compound; system; method; remark; shortest bond from adsorbate C to surface Hf [Å]; closest H···O hydrogen-bonding contact, adsorbate N-H as donor [Å]; maximum change in Si–C bond length upon adsorption [Å]; maximum change in N–H bond length upon adsorption [Å]; maximum change in Si–N bond length upon adsorption [Å]
SiMe3(NHSiMe3) adsorbed on bare monoclinic HfO2(001); associative (non-dissociative) adsorption at 0.95 nm⁻²; r²SCAN+rVV10; "the surface is metastable, as it has a lower form; at best metastable, as a reacted form is lower in r2SCAN+rVV10; a bond of the surface opens"; 2.55; 1.87; 0.060; 0.016; 0.013